Computed values

According to GGA-PBE, gamma TiAl has a wavenumber of the lowest-lying optical phonon at the Brillouin zone centre (negative if imaginary) of 262.9 cm-1.

According to GW (G₀W₀@PBE), InSc2AlN4 (P-4m2) (+1.5% (001) biaxial strain) has a theoretical E_gap of 2.63 eV.

At the PET-OMat-S (machine-learned potential) level, BaYAgCuO5 (P4mm) (+0.5% (001) biaxial strain) shows a volume per atom of 14.1 Å³/atom.

At the optB88-vdW level, Ti2SSe3 (P3m1) (remark: doubtful: it includes the strain energy of another functional's geometry) shows a ΔHf of -1.24 eV/atom.

At the PET-OMat-S (machine-learned potential) level, InGaNSb (R3m) (ε_[0001] = -0.8%, uniaxial) shows a volume per atom of 22.3 Å³/atom.

According to WC, NaBiRu2O6 (Cmm2) (remark: doubtful: it includes the strain energy of another functional's geometry) has a ΔHf of -1.16 eV/atom.

At the r²SCAN level, HfVO4 (P21) (remark: doubtful: it includes the strain energy of another functional's geometry) shows a ΔHf of -3.22 eV/atom.

At the PET-OMat-S (machine-learned potential) level, NaAgO2 (C2/m) (shear strain of +4.5% between the [010] and [100] directions) (remark: without LO-TO splitting) shows a highest phonon wavenumber at q = 0 (without LO–TO splitting) of 555 cm-1.

According to r2SCAN+D3(BJ), Ga2TeSe (P63mc) (remark: without LO-TO splitting) has a highest phonon wavenumber at q = 0 (without LO–TO splitting) of 299 cm-1.

At the GGA-PBEsol level, MoRu (P-6m2) (-1.2% biaxial strain in the (0001) plane) (remark: without LO-TO splitting) shows a highest phonon wavenumber at q = 0 (without LO–TO splitting) of 162 cm-1.

According to GGA-PBE, 4H-SnS2 (P63mc) has an electron effective mass of 0.39 mₑ.

According to GGA-PBEsol, Hf4ZrN5 (I4/m) (-1.6% biaxial strain in the (001) plane) has an average DOS within approximately ±0.2 eV of the Fermi level of 0.289 states/eV per atom, a strain energy Es of 13.88 meV atom⁻¹ and an average in-plane stress (tensile positive) of -12.71 GPa.